Calculated properties

Q: What does HSE06 on r²SCAN geometries give for Zn$_2$SnO$_4$ (P$_{4122}$) with 25% Ti substitution for Sn (3.1×10²¹ cm⁻³) (periodic dopants in the neutral charge state, lattice vectors of the r2SCAN-relaxed undoped host, spin-orbit effects omitted) (remark: not checked against measurements)?
A: The mean energy of the lowest Ti d level in the conduction band above the valence band edge is 4.96 eV, the minimum energy of the lowest Ti d level in the CB, measured from the valence band maximum is 4.62 eV, the top of the lowest Ti d level in the conduction band above the valence band edge is 5.34 eV, the occupancy of the lowest Ti d level in the conduction band is 0.0 % and the share on Ti of the lowest Ti d level in the conduction band is 81 %.